## gaseous HfCl2(OMe), name: dichloro(methoxo)hafnium
G0W0@ωB97X-D3(BJ)//ωB97X-D3(BJ) results
remark: not checked against measurements
electron binding energy of occupied level 7, numbered downward from the highest with degenerate levels taken together: 12.8 eV
electron binding energy of occupied level 8, numbered downward from the highest with degenerate levels taken together: 13.3 eV
electron binding energy of occupied level 9, numbered downward from the highest with degenerate levels taken together: 16.2 eV
electron binding energy of occupied level 10, numbered downward from the highest with degenerate levels taken together: 16.3 eV
electron binding energy of occupied level 11, numbered downward from the highest with degenerate levels taken together: 22.7 eV
electron binding energy of occupied level 12, numbered downward from the highest with degenerate levels taken together: 24.4 eV

## B-Nb2O5 (space group C2/c, No. 15), Cr_i defect
r2SCAN with HSE06 band edges results
remark: a lower state may be missing; an unsure finite-size correction
zero-phonon transition energy for electron capture by the q = +4 defect: 2.31 eV
Franck–Condon relaxation energy on electron trapping by the +4 charge state: 0.98 eV
mean energy of the phonons coupled to electron capture by a center of charge +4: 70 meV
Huang–Rhys factor (lower bound) for electron capture in the +4 charge state: 14.0
classical activation energy for non-radiative electron capture by a centre of charge +4: 0.45 eV
free-to-bound emission linewidth at 300 K (electron capture in charge state +4): 0.66 eV

## splitting in aqueous solution, by the F⁻ anion with the NH4⁺ cation, of the Si–N bond in the Si(NHSiH3)(NH2)2-NHSiH3 cluster used to model silicon nitride, 3 more waters included explicitly, 1 mol dm⁻³ etchant with its components already associated, proceeds associatively
ωB97M-V/SMD//B3LYP-D4 results
remark: this method missed its lab check
Gibbs free energy of the reactant complex relative to the separated reactants at 25 °C: 22.2 kJ mol⁻¹
ΔG_TS1 relative to the sum of the isolated reactants (Si–F bond making, T = 25 °C): 48.2 kJ mol⁻¹
G(first intermediate, adduct) − G(separated reactants) at 25 °C: 37.5 kJ mol⁻¹
Gibbs free energy of the second transition state (H transfer) relative to the separated reactants at 25 °C: 44.5 kJ mol⁻¹
Gibbs free energy of the second intermediate (adduct) relative to the separated reactants at 25 °C: 23.9 kJ mol⁻¹
relative Gibbs energy of TS3 (Si-N scission, 25 °C, separated reactants = 0): 33.4 kJ mol⁻¹

## the reaction Al(CH3)3* → Al(CH3)2* + CH3* on Rh(111) precovered with 6.0 Cl per nm², 1.01 nm² cell
r2SCAN+rVV10//rev-vdW-DF2 results
remark: the same calculation in rev-vdW-DF2 missed its lab check on clean surfaces' barriers; the layer rearranges into a higher form than its reference, and a lower one may exist; any barrier to entering the layer is left out; the slab's lower magnetic state isn't used
saddle-point energy with respect to the gaseous reactant: -1.80 eV

## β-Si3N4(0001) with 6.0 NH2/nm² and 6.0 NH/nm², band of the symmetric N-C stretch of CH3 bonded to N (2 modes per cell) at the reacting site after the step N-H* + HfCp(NMe2)3 → N-Hf(C5H5)(NMe2)2* + HNMe2, lateral cell size 1.5 nm²
rev-vdW-DF2 results
remark: such values missed their lab check in r2SCAN+rVV10; the product may have lower forms
intensity-weighted average harmonic wavenumber: 944 cm⁻¹

## N loss from HCN* to give CH* and N* on the Si-terminated (10-12) facet of TaSi2 already carrying 7.9 Si adatoms per nm², simulation cell of 1.53 nm² in the surface plane
rev-vdW-DF2 results
remark: not checked against measurements; the surface itself rearranges
energy change of the surface reaction, each species adsorbed on its own: -0.84 eV

## Mg3CdTe4 (space group P-43m, No. 215), K_Cd defect, alloy with ordered site occupancies
DD-RSH-CAM results
remark: spin-orbit coupling matters here, and is left out; not converged with the cell's size; a lower state may be missing; this method missed its lab check
(1−/0) CTL above the VBM: 0.82 eV
(1−/0) CTL below the CBM: 2.54 eV

## gas-phase reaction of the iridium amidinate complex Ir(Me-amd)(CO)2 with atomic chlorine to form Ir(CH3NC(CH2)NCH3)(CO)2 and HCl, Me-amd: N,N'-dimethylacetamidinate
r2SCAN-D4//ωB97X-D3(BJ) results
remark: the same calculation in ωB97M-V missed its lab check on activation energies; the saddle lies below the separated products
enthalpy of activation at 298 K (doublet pathway, from separated reactants): -67.5 kJ mol⁻¹

## C (space group Fd-3m, No. 227), (H_i–Be_C) defect complex, charge 0, spin 1/2, about Cs symmetry, nucleus: C with 4 C at 1.53 to 1.55 Å, 2.42 Å from the atom with the most spin, mean of 2 alike
r2SCAN on HSE06 geometries results
remark: probably depends on the cell's size; in a test radical the isotropic part was over 25% off the all-electron value
isotropic ¹³C hyperfine coupling constant: 13.7 MHz
¹³C anisotropic hyperfine parameter b (A∥ = a + 2b): 4.54 MHz

## 4H-SiC (space group P63mc), interstitial Au, 4H polytype, charge 0, spin 1/2, about C1 symmetry, nucleus: C with 4 Si at 1.88 to 1.91 Å, 2.78 Å from the atom with the most spin
DFT-HSE06 results
remark: this charge is never the stable one
isotropic ¹³C hyperfine coupling constant: 18.4 MHz
¹³C anisotropic hyperfine parameter b (A∥ = a + 2b): 2.96 MHz
net spin within the atom's Voronoi cell: 0.036 electrons
s-projected spin magnetization within the atom's PAW sphere: 0.003 electrons
p-projected spin magnetization within the atom's PAW sphere: 0.012 electrons

## Al3Sc (space group Pm-3m, No. 221), vacancy-assisted Re migration, substitutional on the Al site, paired with V_Al
RPBE on r2SCAN geometries results
remark: the same calculation in r2SCAN missed its lab check
activation energy for diffusion with a frozen-in vacancy concentration: 2.20 eV

## amorphous multicomponent oxide with In, Ga and Zn cations in a mole ratio of 2:1:2, In atom (bonded to 6 O at 2.12 to 2.35 Å), undefected host, quenched structure no. 6
r2SCAN with semicore states results
remark: such values missed their lab check, which had only other elements; a learned potential made the glass
QCC C_Q for In-115: 101 MHz

## the aqueous cleavage of the Zr-O bond of Zr(OH)3-OZr(OH)3 (a cluster model of ZrO2) by HF, 6 further explicit waters, etchant at 1 mol/L, a path on which the metal first binds the new group
ωB97M-V/C-PCM//B3LYP-D4 results
remark: this method missed its lab check; includes the metal's uptake of water; the metal may hold too few waters; forms with a further bridge, which can be much lower, were left out
Gibbs free energy of the reactant complex relative to the separated reactants at 25 °C: -151.9 kJ mol⁻¹
ΔG_TS1 relative to the sum of the isolated reactants (Zr–F bond making, T = 25 °C): -122.1 kJ mol⁻¹
ΔG of the first intermediate (bond unbroken, new non-aqua ligand on the metal) vs. separated reactants at 25 °C: -193.0 kJ mol⁻¹
G(TS2, 2 H transfers) − G(separated reactants) at 25 °C: -150.5 kJ mol⁻¹
relative free energy of the bond-intact second intermediate bearing a new non-aqua ligand on the metal (25 °C, sum of isolated reactants set to zero): -183.1 kJ mol⁻¹
free energy of the third transition state (2 hydrogen transfers) relative to the isolated reactants at 25 °C: -130.4 kJ mol⁻¹

## single adatom of Mn at a step of type A (square microfacet) on Al(111)
r2SCAN+rVV10 results
remark: the adatom is metastable, as it's lower once it enters or rearranges the surface
ΔE(terrace → step foot): -1.016 eV

## an O vacancy near the interface of amorphous Y2O3 on amorphous SiO2, 2.7 Å into the amorphous Y2O3 from interface 1, at a site bonded to 4 Y
HISS results
remark: one site in one model; shallow levels aren't counted; the defect moves or rebonds away from this site; a lower structure may be missing
q(EF = E_VBM), a-Y2O3: 2 e
defect charge state with the Fermi level at the conduction band edge of amorphous Y2O3: -2 e

## Rh35Ta65 as a non-crystalline solid, melt-quench model, fixed atomic positions
r2SCAN + Kubo-Greenwood on PBEsol geometries results
remark: this method missed its lab check on glasses; a learned potential made the glass
electrical resistivity in the T → 0 limit: 141 micro-ohm cm

## Mo_Al near the a-Al2O3/a-InGaZnO4 interface, 0.6 Å into the amorphous Al2O3 from interface 2, at a site bonded to 4 O, Fermi level at the VBM of amorphous InGaZnO4, against bcc Mo and fcc Al
DFT-r2SCAN results
remark: one site in one model; not converged with the cell's size; not checked against measurements
formation energy of the +1 charge state: 2.98 eV

## monoclinic HfO2 (space group P21/c), Ti on Hf's site next to Zr on Hf's site, charge -1, spin 1/2, about C1 symmetry, nucleus: Ti with 7 O at 2.03 to 2.32 Å, part of the defect and with the most spin
DFT-HSE06 results
net spin within the atom's Voronoi cell: 0.904 electrons
s-projected spin magnetization within the atom's PAW sphere: 0.005 electrons
p-projected spin magnetization within the atom's PAW sphere: 0.006 electrons
atomic d spin population ρd (PAW sphere): 0.872 electrons

## tetragonal GeO2, (v_Ge–Si_Ge) defect complex, charge -3, spin 1/2, about C1 symmetry, nucleus: Ge with 6 O at 1.85 to 1.96 Å, 3.66 Å from the atom with the most spin
DFT-HSE06 results
⁷³Ge quadrupolar coupling constant: -25.4 MHz
electric field gradient asymmetry parameter: 0.86
net spin within the atom's Voronoi cell: -0.001 electrons
p-projected spin magnetization within the atom's PAW sphere: -0.001 electrons

## hydroxylated hexagonal La2O3(0001) surface at a coverage of 10.0 OH nm⁻², surface O atom (bonded to H and 2 La, and to Al of the adsorbate; donating an H bond to O; 0.1 Å above the adsorbate-free surface's top heavy atom) beside the adsorbed product of the step O-H* + AlMe2(OiPr) → O-AlMe(OiPr)* + CH4, 0.83 nm⁻² coverage
r2SCAN+rVV10 results
remark: one of several forms of this termination; the surface is metastable, as it has a lower form; the product may have lower forms
bond length d(O-H): 0.98 angstrom
O-La bond length (min): 2.59 angstrom
d_max(O–La): 2.75 angstrom
r(O_surf–Al_ads): 1.80 angstrom
donated H-bond length (H···O): 1.84 angstrom

## bare Pt(111), ordered monolayer of the alkyne C10H18 (R-C≡CH → RCC* + ½ H2, R = octyl), 4.28 molecules per nm², 2 per cell
optB88-vdW on rev-vdW-DF2 geometries results
remark: not checked against measurements; noisy by about 0.05 eV
work function Φ of the uncoated substrate: 5.99 eV

## CH3 adsorbed on Al/Cu-terminated θ-CuAl2(101)
detailed balance with unit sticking on rev-vdW-DF2 results
remark: this method missed its lab check on binding energies
lg(k_des/s⁻¹) at T = 200 °C: -6.5
lg(k_des/s⁻¹) at T = 300 °C: -2.7
lg(k_des/s⁻¹) at T = 400 °C: 0.0

## Cl loss from adsorbed NiCl2 to give NiCl* and Cl* on the Al/Ni termination of NiAl(110) after preadsorption of 5.3 C2H5/nm², simulation cell of 0.94 nm² in the surface plane
harmonic transition-state theory on RPBE//rev-vdW-DF2 results
remark: the layer has a lower arrangement that the search missed; the saddle has no imaginary mode on a rigid slab; counts from the reactant's rearranged layer; the top may be too high, as its layer is in a higher form than the reactant's
log10 of the reactive uptake coefficient at 300 °C, excluding site blocking by the layer: -2.4

## HNMe2 adsorbed on bare monoclinic WO3(001), adsorbed without dissociation, 0.92/nm²
RPBE-D3//r2SCAN+rVV10 results
ΔE_ads (negative means binding): -1.31 eV

## adsorbed Mg monomer at a type-B step (triangular microfacet) on Ag(111)
r2SCAN+rVV10 results
remark: this method missed its lab check on metal adatoms
adsorption energy of the adatom attached to the step from the lower terrace, free-atom reference (negative = bound): -2.230 eV

## chlorine-passivated germanium (110) surface, neutral Bi atom on Ge's site, 1.36 nm² slab cell
r2SCAN+rVV10 results
remark: includes the strain of a crowded layer
average distance from the bismuth atom in the uppermost atomic layer to the host atoms bonded to it: 2.81 angstrom
mean Bi–host bond distance with Bi in the 2nd atomic layer: 2.77 angstrom
⟨d(Bi–host)⟩ for Bi in atomic layer 3: 2.73 angstrom
mean host–Bi bond length, layer 4: 2.72 angstrom
mean bond length ⟨d(Bi–host)⟩ for Bi at a site in the 6th atomic layer: 2.71 angstrom
average length of the Bi–host bonds at a top-layer site lacking its Cl: 2.71 angstrom

## Si–O bond cleavage in SiH(GeH3)2-OH (a cluster model of SiGe) by HF in aqueous solution, plus 3 explicit H2O, etchant conc. 1 M, proceeding associatively
r2SCAN-D4/SMD//B3LYP-D4 results
remark: this method missed its lab check
Gibbs free energy of the reactant complex relative to the separated reactants at 25 °C: 14.5 kJ mol⁻¹
Gibbs free energy of the first transition state (Si-F bond formation and 2 H transfers) relative to the separated reactants at 25 °C: 49.4 kJ mol⁻¹
free energy ΔG of the reaction intermediate referenced to infinitely separated reactants (adduct, 25 °C): 46.1 kJ mol⁻¹
ΔG‡ of TS2 (Si–O scission with 2 H transfers, 25 °C) measured from the separated reactants: 49.9 kJ mol⁻¹
G_rel of the product complex (25 °C, reference: infinitely separated reactants): 15.2 kJ mol⁻¹

## substitutional fluorine on the sulfur sublattice of an unsupported 2H-MoS2 monolayer at 4% tensile biaxial strain
r2SCAN+rVV10 results
remark: such values missed their lab check
(0/1+) CTL above the VBM: 0.29 eV
(0/1+) CTL below the CBM: 0.59 eV
ε(+1/0) − E_vac: -5.61 eV

## O-vacancy defect close to the Al2O3 (amorphous)/ZnO(11-20) heterointerface, 2.3 Å into the ZnO from interface 1, total charge +2, reaction: H in the O vacancy + H on a nearby anion → the vacancy + H2
HISS results
remark: one path at one site in one model; the end was held apart, and is no minimum; the H2 is bound to the site; not checked against measurements
total-energy change from initial to final state: 1.25 eV

## Mo(CO)6 adsorbed on fluorinated bixbyite Y2O3(111), with 3.1 bridging F per nm², coverage 0.52 per nm², intact
RPBE-D3//r2SCAN+rVV10 results
remark: not checked against measurements; a bond of the surface opens
ΔE_ads (negative means binding): -0.37 eV

## DD process e⁻ + Pt(CO)2(NC5H5) → Pt(CO)2⁻ + NC5H5⁺ + e⁻ in the gas phase, py: pyridine
PBE0-D3(BJ)//ωB97X-D3(BJ) results
remark: not checked against measurements
thermochemical threshold Eth(0 K): 8.54 eV

## amorphous multicomponent oxide with In, Ga and Zn cations in a mole ratio of 1:1:2, O atom (bonded to 1 In and 2 Ga; 3.02 Å from the defect) at an O vacancy (charge 0; the missing O was bonded to 2 Ga and 1 Zn; nearest metals Ga at 1.5 Å, Ga at 1.7 Å, Zn at 2.0 Å, Zn at 3.5 Å and Ga at 3.6 Å)
DFT-r2SCAN results
remark: not checked against measurements; a learned potential made the glass; with the core hole its sign may differ
initial-state oxygen 1s core-electron binding energy minus its mean value in the film without defects: 0.31 eV
initial-state O 1s core-level shift (CLS) from the same atom's binding energy in the pristine structure: -0.15 eV